Calculated properties

Crystal & Space group & Case & Theory & Calculated band gap [eV] \\
\hline
ordered In$_{0.75}$Ga$_{0.25}$Se & No. 160 & +1.6% uniaxial strain along [11-20] & HSE06+D3(BJ) & 0.98 \\